Calculated properties

HfCl4 adsorbed on a full inhibitor layer of imidazole (bound by imidazole + OH* → C3H3N2* + H2O; 3.3 per nm²) on OH-terminated amorphous HfO2 (6.7 OH nm⁻²) (1.19 nm² cell) was studied in optB88-vdW//r²SCAN+rVV10 (remark: not checked against measurements; one patch of a glass that a learned potential made), where its molecular adsorption energy (negative if bound) equals -2.21 eV.